Computed values

According to r2SCAN meta-GGA, Ca3AlGa2Si2NbO14 (space group C2) (+0.5% [100] uniaxial strain) has a unit-cell edge length a of 14.06 Å, a b of 8.047 Å, a lattice parameter c of 4.951 Å, a crystallographic density Dx of 3.912 g/cm³, a mean NN distance of 1.807 Å and a smallest first-neighbour distance of gallium of 1.830 Å.

Experiment gives PtIn2 (Fm-3m) a = 6.366 Å (cubic) and a density of 10.94 g/cm³ (damiaoite, given as specific gravity). At the r2SCAN meta-GGA level, PtIn2 (space group Fm-3m) (remark: doubtful: two programs disagree under PBEsol) shows a unit-cell edge length a of 6.409 Å and a crystallographic density Dx of 10.72 g/cm³.

According to r2SCAN meta-GGA, Sr2AlO3H (space group I4mm) ((110) biaxial strain, ε = +1.5%) has a unit-cell edge length a of 3.775 Å, a lattice parameter c of 13.03 Å, a crystallographic density Dx of 4.495 g/cm³, a mean NN distance of 2.146 Å, a smallest first-neighbour distance of strontium of 2.511 Å and a maximum first-shell bond length around strontium of 2.733 Å.

According to r2SCAN meta-GGA, K4ZnSb2 (space group R-3m) ((10-10) biaxial strain, ε = -2%) has a unit-cell edge length a of 6.031 Å, a lattice parameter c of 28.24 Å, a crystallographic density Dx of 2.651 g/cm³, a mean NN distance of 3.075 Å, a smallest first-neighbour distance of zinc of 2.457 Å and a maximum first-shell bond length around zinc of 2.457 Å.

According to r2SCAN meta-GGA, InBiO4 (space group Cmmm) ((001) biaxial strain, ε = +1.5%) has a unit-cell edge length a of 6.897 Å, a b of 7.158 Å, a lattice parameter c of 3.311 Å, a crystallographic density Dx of 7.880 g/cm³, a mean NN distance of 2.114 Å and a smallest first-neighbour distance of oxygen of 2.083 Å.

Measurements on ScAgSe2 (orthorhombic, AgErSe2 type, P212121) find a density of 5.33 g/cm³ (X-ray density). According to r2SCAN meta-GGA, ScAgSe2 (space group R3m) has a unit-cell edge length a of 3.925 Å, a lattice parameter c of 21.40 Å, a crystallographic density Dx of 5.424 g/cm³ and a mean NN distance of 2.631 Å.

As measured, unstrained GaN (hexagonal, P63mc) has a = 3.19, c = 5.19 Å. As measured, unstrained GaN (wurtzite, P63mc) has a density of 6.1 g/cm³ (300 K). According to r2SCAN meta-GGA, wurtzite GaN ((11-20) biaxial strain, ε = +3%) has a unit-cell edge length a of 3.243 Å, a lattice parameter c of 5.339 Å, a crystallographic density Dx of 5.856 g/cm³, a mean NN distance of 1.963 Å, a smallest first-neighbour distance of gallium of 1.963 Å and a maximum first-shell bond length around gallium of 1.997 Å.

At the r2SCAN meta-GGA level, Ga4N3P (space group I-42m) shows a unit-cell edge length a of 4.764 Å, a lattice parameter c of 9.401 Å, a crystallographic density Dx of 5.477 g/cm³ and a mean NN distance of 2.016 Å.

At the r2SCAN meta-GGA level, HfTiMoPd (space group P4mm) shows a unit-cell edge length a of 3.250 Å, a lattice parameter c of 6.390 Å, a crystallographic density Dx of 10.55 g/cm³ and a mean NN distance of 2.765 Å.

According to r2SCAN meta-GGA, NaLiSe (space group P4/nmm) has a unit-cell edge length a of 4.189 Å, a lattice parameter c of 6.792 Å, a crystallographic density Dx of 3.035 g/cm³ and a mean NN distance of 2.689 Å.

According to r2SCAN+D3(BJ), Hf2ZrSSe5 (space group Cm) has a unit-cell edge length a of 6.483 Å, a b of 11.22 Å, a lattice parameter c of 6.164 Å, a crystallographic density Dx of 6.480 g/cm³, a mean NN distance of 2.612 Å and an interaxial angle β in the conventional cell of 90.08 °.

At the HSE06+D3 level, Sr2TeI2 (space group P-3m1) shows a unit-cell edge length a of 4.757 Å, a lattice parameter c of 11.01 Å, a crystallographic density Dx of 4.286 g/cm³ and a mean NN distance of 3.292 Å.